Calculated properties

## FeCo2Ir2ZnGa2 [P4/mmm], 2 + 2 superlattice
LDA results
elastic constant C13: 198.3 GPa
elastic constant C33: 342.4 GPa
elastic constant C44: 132.7 GPa
largest spin moment on one atom: 2.771 μB
orbital moment of the most magnetic element: 0.062 μB
Poisson's ratio (Hill average): 0.317

## Cs2CaMgSb2 [P-4m2]
HSE06 results
formation energy: -0.8 eV/atom

## Ti6AgAu [Pm-3], 1 + 1 superlattice
AM05 results
remark: doubtful: it includes the strain energy of another functional's geometry
formation energy: -0.2 eV/atom

## Rb2MnCl4 [I4/mmm]
GGA-PBEsol results
remark: not the ground state
magnetic moment: 0.7 μB/atom

## Fe2MnPt [P-6m2]
r²SCAN results
magnetic moment: 2.5 μB/atom

## TiNbPd4Al2 [P-3m1], 2 + 2 superlattice
r²SCAN results
density of states within about 0.4 eV of the Fermi level: 0.552 states/eV per atom

## MgCdY6Al4 [P4/mmm], 2 + 2 superlattice
OFR2 results
remark: doubtful: it includes the strain energy of another functional's geometry
formation energy: -0.4 eV/atom

## FeCo2Pt2Pd3 [I4mm], 1 + 1 superlattice
EAM (force field) results
elastic Debye temperature: 306.8 K

## Hf2ZrTiN2 [Pm], 1 + 1 superlattice
GGA-PBEsol results
density of states within about 0.4 eV of the Fermi level: 0.747 states/eV per atom

## HfZrNi2Si4 [P4mm]
GGA-PBEsol results
volume: 15 Å³/atom

## RbGdSeS [P2/m]
LC-ωPBE results
calculated band gap: 7.2 eV

## TaPd2Ni [I4/mmm]
SevenNet-0 (machine-learned potential) results
elastic constant C44: 54.35 GPa
highest zone-centre vibration of the computed cell: 185.4 cm⁻¹
Poisson's ratio (Hill average): 0.405

## Mg4La6GaSn [Cmmm], 2 + 2 superlattice
GGA-PBEsol results
calculated band gap: 0.0 eV

## InSb2 [P6/mmm]
LDA results
calculated band gap: 0.0 eV

## CoNiSi2 [P21/m], 2 + 2 superlattice
GGA-PBEsol results
volume: 11 Å³/atom

## Cs2BiSbTe4 [Pm], 2 + 2 superlattice
HSE06 results
volume: 40 Å³/atom